DFT results

## Sr7CaNi4 (P1)
PET-OMat-S (machine-learned potential) results
cell volume per atom: 35 Å^3/atom

## LaAg5Zn7(100) (C2), 4.6 Å thick layer
PBEsol results
mean distance to the closest neighbouring atom: 2.622 Å
film thickness (nucleus to nucleus): 4.317 Å
shortest nearest-neighbor distance: 2.557 Å

## Pt3AuZn2(110) (P4/mmm), 8.0 Å thick layer
PBEsol results
work function φ: 5.1 eV

## RbAuTe(11-20) (P63/mmc), 4.7 Å thick layer
HSE12s results
calculated minimum vertical band gap: 2.045 eV